DFT results

NiAuTe₄ [P2/m], neutral Te vacancy (V_Te) (4-fold site), 24-atom cell / BEEF-vdW / density of electronic states g(E) within roughly 0.4 eV on either side of the Fermi level: 0.527 states/eV per atom